DFT results

harmonic transition-state theory on RPBE//rev-vdW-DF2 run on Ru–CH3C(CH)C(CH2)CH3 bond cleavage in adsorbed Ru(CH3C(CH)C(CH2)CH3) on Ru(10-15), with both fragments staying adsorbed (remark: no saddle was found on the path) finished: 200 °C forward rate constant, log10(k/s⁻¹) = 6.4, 300 °C forward rate constant, log10(k/s⁻¹) = 7.7, 400 °C forward rate constant, log10(k/s⁻¹) = 8.7, log10(k_rev/s⁻¹) at 300 °C, per site at unit coverages = 10.0
harmonic transition-state theory on r²SCAN+rVV10//rev-vdW-DF2 run on CH3C(O)CC(CH)O* + O* → CH2C(O)CC(CH)O* + OH* step on the (110) surface of Mo (remark: the same calculation in rev-vdW-DF2 missed its lab check on barriers) finished: log10 k_fwd (s⁻¹ per site, unit coverages) at 200 °C = -3.9, log10 k_fwd (s⁻¹ per site, unit coverages) at 300 °C = -1.0, log10 k_fwd (s⁻¹ per site, unit coverages) at 400 °C = 1.0, log10(k_rev/s⁻¹) at 300 °C, per site at unit coverages = 8.2